First-principles data

hybrid DFT (HSE06) predicts that the neutral P vacancy (site 3 of 3) in Ga7P3As2Sb2 [Cm] (42-site supercell) has a computed HOMO-LUMO gap of 0.000 eV.
DFT (r2SCAN) gives the neutral Zr vacancy in a sheet of ordered Zr0.5Ti0.5I2 (36-site supercell) a computed HOMO-LUMO gap of 0.516 eV.